DFT results

Compound & Space group & System & Theory & Remark & Result & observed \\
\hline
SnBeCTe & R3m & - & rev-vdW-DF2 & - & lattice constant a 3.194 Å; lattice constant c 24.62 Å; density 6.124 g/cm³; mean distance to the nearest neighbour 2.111 Å & - \\
InAu$_2$ & P6$_3$/mmc & - & DFT-PBEsol & - & density of states within about 0.2 eV of the Fermi level 0.249 states/eV per atom & - \\
Mo3Si5C8 & P3m1 & - & PET-MAD-S 1.6 (machine-learned potential) & - & shear modulus (Hill average) 110.3 GPa; Young's modulus (Hill average) 281.7 GPa; elastic constant C11 375.2 GPa; elastic constant C12 119.7 GPa; elastic constant C13 119.6 GPa; elastic constant C33 434.6 GPa & - \\
AlGa$_4$InN$_6$ & R3 & - & PET-OMat-S+D3(BJ) (machine-learned potential) & without LO-TO splitting & highest zone-center phonon 704 cm⁻¹ & - \\
Ta$_2$Li$_{16}$N$_8$O & R-3 & +1.5% biaxial strain in the (0001) plane & MACE-MPA-0 (machine-learned potential) & - & volume 10.1 Å³ per atom & - \\
SnPbC$_2$ & P3m1 & - & DFT-PBE & - & formation energy 1.08 eV per atom & - \\
rutile MoO2 & P42/mnm & at 5 GPa, started as P-421m & DFT-PBE & - & density 6.228 g/cm³; mean distance to the nearest neighbour 1.996 Å; shortest distance from Mo to another atom 1.996 Å & MoO2 (distorted rutile, P21/c) at ambient pressure: density = 6.47 g/cm³ \\
ZnLaRbO$_3$ & Imm2 & at 2 GPa & DFT-PBEsol & - & computed smallest direct gap 1.340 eV & - \\
TaCu$_3$As$_2$I$_2$ & Cc & - & DFT-PBE & doubtful: it includes the strain energy of another functional's geometry & formation energy -0.07 eV per atom & - \\
MnFePtNi & Pmmm & +0.8% biaxial strain in the (010) plane & DFT-PBE & - & volume 13.2 Å³ per atom & - \\
GeSSe & - & sheet, +2% biaxial strain in its plane & WC & - & computed band gap 0.23 eV & - \\
potassium hexafluorostannate & Fm-3m & - & DFT-PBE & - & volume 18.7 Å³ per atom & - \\